{"compound": "solid Cr(C13H19)2 (C13H19 has SMILES C=C(C)[CH-]C1=CCC2CC1C2(C)C)", "system": "crystalline molecular solid of P212121 symmetry, 8 formula units per primitive unit cell", "method": "rev-vdW-DF2", "mean Cr-C bond length [Å]": 2.188, "shortest intermolecular H-H contact [Å]": 1.94, "shortest intermolecular C-H contact [Å]": 2.66, "shortest intermolecular C-C contact [Å]": 3.38}
{"compound": "solid Cr(C2HF2N)(CO)5 (C2HF2N has SMILES [C-]#[N+]C(F)F)", "system": "molecular crystal, space group P-1, 2 formula units per primitive cell", "method": "rev-vdW-DF2", "mean Cr-C bond length [Å]": 1.897, "shortest intermolecular O-H contact [Å]": 2.34, "shortest intermolecular F-C contact [Å]": 3.11, "shortest intermolecular O-C contact [Å]": 3.16, "shortest intermolecular Cr-F contact [Å]": 3.92}